Calculated properties

RbMgBiBr6 in P312 (on the lattice of CsMgBiBr6) was studied in LDA, where its lowest optical phonon at the zone centre (negative if imaginary) equals 27.31 cm⁻¹. monoclinic HfNbTi2N2 in Pm was studied in PBEsol, where its lowest optical phonon at the zone centre (negative if imaginary) equals 87.02 cm⁻¹, its electron-phonon coupling constant λ equals 0.384 and its electrons' mean free path at 300 K equals 4.556 nm. tetragonal In2Ga2AlAs5 in I-4m2 (biaxial ε∥ = -0.8%, (001) plane) was studied in PBEsol, where its lowest optical phonon at the zone centre (negative if imaginary) equals 45.13 cm⁻¹. trigonal HfTi2S6 in P-31m (biaxial ε∥ = -1.5%, (0001) plane) was studied in PET-MAD-S 1.6+D3(BJ) (machine-learned potential), where its lowest optical phonon at the zone centre (negative if imaginary) equals 79.65 cm⁻¹.